{"compound": "free-standing (101) slab of tetragonal (P42/nmc) HfO2 with 6 cation layers", "system": "indexed on a 3.6 × 3.6 × 5.2 Å cell, with 2 H2O taken up on each face, doped with 2 Gd for Hf and 1 O vacancy per 45 Å² cell, dopants in the second cation layer at the face with the lower vacuum level before doping", "method": "LDA on r2SCAN+rVV10 geometries", "remark": "not checked against measurements", "solution energy with chemical potentials set by bixbyite-type Gd2O3 and m-HfO2 [eV per Gd]": -0.481}
{"compound": "substrate-free Hf0.5Zr0.5O2 film 6 cation layers thick, cut parallel to the (-111) plane of the monoclinic P21/c crystal", "system": "Hf and Zr in alternate planes, with 2 H2O taken up on each face, doped with 2 Gd for Hf and 1 O vacancy per 44 Å² cell, dopants in the second cation layer at the face with the higher vacuum level before doping", "method": "r2SCAN+rVV10", "remark": "not checked against measurements", "solution energy with chemical potentials set by bixbyite-type Gd2O3 and m-HfO2 [eV per Gd]": 0.476}